Computed values

Compound, Space group, System, Functional, Remark, Result, experimental value
hexagonal FeCo2Ni, "P-6m2, #187", -, LDA, -, total magnetic moment per atom 1.46 μB/atom, -
cristobalite-type BAsO4, "I-4, #82", -, PBE, without LO-TO splitting, top zone-centre optical mode 926 cm⁻¹, -
trigonal CdZn2SeTe2, "P3m1, #156", -, r2SCAN, -, volume 28.7 Å³ per atom, -
orthorhombic ordered Mg0.25Hg0.75S0.5Se0.5, "Amm2, #38", -, SevenNet-0 (machine-learned potential), -, lowest zone-center optical phonon frequency (negative if imaginary) 19.91 cm⁻¹, -
CrTiNbN3, P-3m1, P-3m1 order with 33% unlike pairs, TPSS, -, total magnetic moment per atom 0.38 μB/atom, -
hexagonal ordered Si0.5Ge0.5, "P6_3/mmc, #194", -, PBEsol, -, volume 17.6 Å³ per atom, -
tetragonal KLaSn2O6, "P4/mmm, #123", "biaxially strained by +2% in the (110) plane, cell otherwise fixed", PET-OMat-S (machine-learned potential), -, E(ε) − E(0) 11.12 meV/atom; average in-plane stress (tensile positive) 6.094 GPa, -
wurtzite AlSb, "P6_3mc, #186", biaxially strained by +0.75% in the (0001) plane, optB88-vdW, -, calculated minimum vertical band gap 0.950 eV, unstrained AlSb (F-43m): smallest direct gap = 2.3 eV (300 K)
hexagonal ordered W0.5Mo0.5SSe, "P-6m2, #187", biaxially strained by -3% in the (0001) plane, PBE+D3(BJ), -, volume 17.6 Å³ per atom, -
monoclinic Ni3Cd3Te4, "Pm, #6", biaxially strained by -1.6% in the (010) plane, PBE, -, calculated band gap E_g 0.00 eV, -
hexagonal Ti5Ga4, "P6_3/mcm, #193", +2% [0001] uniaxial strain, r2SCAN, -, calculated band gap E_g 0.00 eV, -
cubic ordered Al0.75In0.25N, "Pm-3m, #221", P = 9 GPa, PBE, -, mean high-frequency relative permittivity 5.777, -